Computed values

RPBE run on face-centered cubic cobalt, single vacancy, lowest-energy structure on the migration pathway (remark: this method missed its lab check) finished: V_rel = -3.4 Å^3
DFT-HSE06 run on wurtzite AlN with Y on 8.33% of the cation sites, with the dopants filling whole columns along c, stress-free, Al44Y4N48 cell (remark: this method missed its lab check) finished: theoretical energy gap (counting any defect levels) = 5.23 eV
r²SCAN+rVV10 run on wurtzite AlN with In on 33.3% of the cation sites, (0001) film at -1% biaxial strain, one quasi-random Al32In16N48 cell (remark: not checked against measurements) finished: a-axis length = 3.209 angstrom, c-axis lattice constant = 5.258 angstrom
DFT-r2SCAN run on amorphous Ga-Zn oxide (Ga:Zn = 1:2), Zn atom (neighbours O at 1.92, 1.93, 1.94 and 2.28 Å; nearest metal Ga at 2.72 Å; 2.33 Å from the defect) at an O vacancy (charge +1; the missing O was bonded to 1 Ga and 2 Zn; nearest metals Ga at 1.7 Å, Zn at 2.0 Å, Zn at 2.3 Å, Ga at 3.2 Å and Ga at 3.5 Å) (remark: not checked against measurements; a learned potential made the glass; the isotropic part lacks core polarization; this form is never the stable one in HSE06) finished: isotropic value of the ⁶⁷Zn hyperfine A tensor = -6.5 MHz, ⁶⁷Zn hyperfine tensor eigenvalue closest to zero = -4.2 MHz, principal ⁶⁷Zn hyperfine coupling constant of intermediate magnitude = -6.7 MHz, principal value of A(⁶⁷Zn) with the largest magnitude = -8.7 MHz
LC-ωPBE-D3(BJ)/SMD//B3LYP-D4 run on the aqueous cleavage of the Si-F bond of Si(OH)F2-F by acid hydrolysis with H3O⁺, 3 further explicit waters, etchant at 1 mol/L, associative path (remark: this method missed its lab check; probably too high, as the hydronium must stay beside the bond) finished: relative Gibbs energy of the post-reaction complex (25 °C, separated reactants as zero) = 58.7 kJ/mol
DFT-r2SCAN run on HfZrO4 (HZO) (Pc), germanium-for-hafnium substitution, -2 charge state, polar o-phase, Hf and Zr ordered on alternate (001) planes finished: average partial charge from Bader analysis of 2 oxygen atoms 2.0 Å away from the defect center = -1.32 e, O Bader charge (one atom, 2.1 Å from the defect center) = -1.32 e, O Bader charge (one atom, 2.4 Å from the defect center) = -1.30 e, O Bader charge (one atom, 2.5 Å from the defect center) = -1.30 e, average partial charge from Bader analysis of 2 oxygen atoms 2.7 Å away from the defect center = -1.30 e, O Bader charge (one atom, 3.2 Å from the defect center) = -1.33 e
ωB97X-D3(BJ) run on gaseous Si(NCO)3⁺, singlet, cation of: tris(isocyanato)silicon finished: centre-to-ligand Si–N distance = 1.622 angstrom, N–Si–N valence angle = 120 degrees
ωB97M-V//ωB97X-D3(BJ) run on gaseous Ni(OMe), name: methoxonickel finished: energy change of the cation on relaxation from the neutral geometry = -0.12 eV